Computed values

the gas-phase protolysis YCp3 + N2H4 → Y(NH2NH)Cp2 + CpH
functional: ωB97X-D3(BJ)
length of the reacting Y–C bond in the first reactant: 2.64 angstrom
Y–C Mayer bond order in the first reactant (reacting bond): 1.49
Y partial charge in the first reactant (Hirshfeld scheme): 0.56 e
second reactant's reacting H–N bond length: 1.02 angstrom
second-reactant Mayer bond order for the H–N bond that undergoes reaction: 0.99